DFT results

## YSc$_{2}$O$_{4}$ (#63)
r²SCAN results
surface energy for the energetically favored orientation and termination: 1.18 J/m²
work function Φ for the most stable facet and termination: 2.65 eV

## HfSiTe (#129)
r2SCAN+rVV10 results
surface energy for the energetically favored orientation and termination: 0.22 J/m²
work function Φ for the most stable facet and termination: 4.82 eV

## ZrRuSb (F-43m)
r²SCAN results
surface energy for the energetically favored orientation and termination: 0.53 J/m²
work function Φ for the most stable facet and termination: 4.11 eV

## BaMn2P2 (I4/mmm)
r²SCAN results
surface energy for the energetically favored orientation and termination: 0.70 J/m²

## Sc$_{3}$Mg$_{4}$Al (#71)
PBEsol results
surface energy for the energetically favored orientation and termination: 0.73 J/m²
work function Φ for the most stable facet and termination: 3.85 eV

## Mg$_{3}$Zr$_{5}$ (#25)
r²SCAN results
surface energy for the energetically favored orientation and termination: 1.01 J/m²
work function Φ for the most stable facet and termination: 3.64 eV

## CdSnSbAs (#9)
r²SCAN results
surface energy for the energetically favored orientation and termination: 0.48 J/m²

## ordered Ta$_{0.375}$Nb$_{0.625}$ (#123)
r²SCAN results
surface energy for the energetically favored orientation and termination: 2.19 J/m²
work function Φ for the most stable facet and termination: 4.59 eV